Computed values

compound & space group & case & functional & calculated band-gap energy [eV] \\
\hline
La$_{2}$AgAuSn$_{4}$ & #38 & keeping the La$_{2}$AgAuGa$_{4}$ lattice & HSE & 0.0 \\
GePbC & #109 & - & HSE & 0.0 \\
V$_{4}$CoNi$_{3}$Si$_{4}$ & #25 & 2 GPa & HSE & 0.0 \\
LiIrPb$_{2}$O$_{6}$ & #146 & - & HSE & 0.0 \\
CaMgTi$_{4}$O$_{10}$ & #38 & - & TASK & 3.8 \\
C$_{5}$H$_{9}$NO$_{6}$S & #2 & +3% strain along [001], no Poisson relaxation & HSE06+D3 & 4.6 \\
Ba$_{2}$SnGeO$_{6}$ & #123 & keeping the Ba$_{2}$SnPbO$_{6}$ lattice & GGA-PBEsol & 0.0 \\
Zr2Ti2C3 & C2/m & +1.5% shear strain between [001] and [010] & GGA-PBEsol & 0.0 \\
LaTaO4 & I41/a & at 20 GPa & r²SCAN+rVV10 & 4.9 \\
Mn$_{4}$Ir$_{3}$PtSn$_{4}$ & #215 & collinear uudd ordering & optPBE-vdW & 0.0 \\
SnGe$_{3}$Si$_{6}$ & #160 & - & HSE & 0.6 \\
Ba3CaS4 & Pmma & - & r²SCAN & 2.6 \\
Sr$_{3}$Sb$_{2}$P & #189 & +1.2% [1-100]/[11-20] shear strain & DFT-LDA & 0.0 \\
Sb$_{2}$SeS$_{2}$ & - & nanosheet, ε$_{biax}$ = +3% in plane & HSE06@PBE & 1.5 \\
BiTe$_{2}$ & #12 & - & r²SCAN+rVV10 & 0.0 \\
CBr2OS & P21/c & - & rMS-RPBEl & 2.7 \\